formula	space group	functional	volume [Å³/atom]
cubic InAlO₃	Pm-3m	DFT-r2SCAN	9.9
rhombohedral Pb₆SnTe₇	R-3	DFT-PBE	35.1